DFT results

According to PBEsol, YTaN2O [Pnma] has a wavenumber of the lowest-lying optical phonon at the Brillouin zone centre (negative if imaginary) of -97.29 cm^-1.

According to LDA, the Zr₅Te₄ (001) surface [I4/m] (7.6 Å thick) has a work function of 3.6 eV.

At the r2SCAN+SOC level, neutral Cu at an interstitial site in Pb₄SnTe₅ [Immm] (30 atoms per supercell, pure elements as reference) (remark: doubtful: it includes the strain energy of another functional's geometry) shows an energy of formation of 1.0 eV.

At the rev-vdW-DF2 level, HfTiSnSe₅S [Cm] shows a cell volume per atom of 24 Å^3/atom.

According to r2SCAN+D4+SOC, P substituting for Se (site 2 of 3) in Ga8TeSe3S4 [P1] (1 in 6) (remark: doubtful: it includes the strain energy of another functional's geometry) has a substitution energy of 1.6 eV.

At the HSE06 level, SnS₂ [I4̄2d] shows a theoretical direct gap E_g,dir of 3.142 eV. When SnS2 (CdI2 type (C6), P-3m1) is measured, the smallest direct gap is 2.88 eV (direct transition, optical absorption).

According to LDA+SOC, the CrAl₁₂ (001) surface [Im3̄] (7.5 Å thick) has a DOS within ~0.2 eV of E_F of 0.473 states/eV per atom, a maximum local spin moment of 0.705 μ_B and a highest atom-resolved orbital moment m_L in absolute value of 0.011 μ_B.

According to PET-MAD-S 1.6 (machine-learned potential), a neutral vacancy on the C sublattice (site 4 of 4) in GeSi₃C₃Sn [C2] (32 atoms per supercell, pure elements as reference) has an energy of formation of 2.4 eV.

According to PBEsol, Ru₄RhAl₅ [P4/mmm] has an elastic modulus C33 of 351.9 GPa, an elastic modulus C44 of 129.4 GPa, a Poisson's ratio from the Hill-averaged bulk and shear moduli of 0.275, a longitudinal wave velocity of the polycrystalline aggregate of 6.781 km s⁻¹, a v_t (polycrystal) of 3.777 km s⁻¹ and an elastic-constant Debye temperature T_D of 530.4 K.

According to r2SCAN+rVV10, the InCrO₃ (101̄1) surface [R3̄] (8.6 Å thick) has a net magnetic moment μ of 0.4 μB per atom.

According to BEEF-vdW, neutral B at an interstitial site in CaMn₂NAs [Cmcm] (30 atoms per supercell, pure elements as reference) (remark: doubtful: it includes the strain energy of another functional's geometry) has an energy of formation of 1.9 eV.

According to HSE06, the (010) surface of Mg3Ag3Zn2 [Immm] (11.2 Å film) has a theoretical bandgap of 0.0 eV.